6-cation-layer rutile (P42/mnm) GeO₂(110) slab in vacuum, (2×1) slab cell, clean, 2 N-for-O substitution and 1 V_O per 36 Å² surface unit cell, dopants in the subsurface cation layer (second from the surface) | r2SCAN on r2SCAN+rVV10 geometries (remark: not checked against measurements) | solution energy with NH₃ consumed and H₂O released: 2.305 eV per N | doping-induced change in the vacuum level difference (dopant-side surface minus opposite surface): -1.69 eV
a free-standing (001) film of 6 cation layers cut from antipolar orthorhombic (Pbca) HfO2, indexed on a 10.0 × 5.2 × 5.0 Å cell, bare, doped with 2 N for O and 1 O vacancy per 52 Å² cell, dopants in the second cation layer | r2SCAN+rVV10 (remark: not checked against measurements; includes a move of the O vacancy to the surface) | solution energy with NH₃ consumed and H₂O released: 2.720 eV per N | doping-induced change in the vacuum level difference (dopant-side surface minus opposite surface): -0.12 eV
free-standing (100) nanosheet of β-Ga₂O₃ (C2/m) containing 6 layers of cations, indexed on a 12.2 × 3.0 × 5.8 Å cell, 2×1 cell, bare, doped with 2 N for O and 1 O vacancy per 35 Å² cell, dopants in the second cation layer | r2SCAN+rVV10 (remark: not checked against measurements) | solution energy with NH₃ consumed and H₂O released: 2.770 eV per N | doping-induced change in the vacuum level difference (dopant-side surface minus opposite surface): -1.19 eV
slab model of the orthorhombic Pca21 Hf₀.₅Zr₀.₅O₂ (111) surface (free-standing, 6 cation layers), polar axis c, Hf and Zr in alternate planes, with 1 × (OH⁻ added on the positive face and H⁺ added on the negative face), doped with 2 N for O and 1 O vacancy per 45 Å² cell, dopants in the outermost cation layer at the polarization's negative face | one-shot HSE06 on r2SCAN+rVV10 orbitals and geometries (remark: not checked against measurements; includes a lasting rearrangement of the host) | solution energy with NH₃ consumed and H₂O released: 2.207 eV per N